DFT results

| Crystal | Symmetry | Case | Theory | Remark | Result |
|---|---|---|---|---|---|
| C4H7I2NS2 | Cc, #9 | at 2.5 gigapascals | HSE06+D3(BJ) | doubtful | directionally averaged hole effective mass (harmonic mean) 2.411 m0 |
| Na3Cu3As2Se2S6 | P1 | on the lattice of Na3Cu3P2Se2S6 | HSE | - | calculated minimum direct band gap 2.055 eV |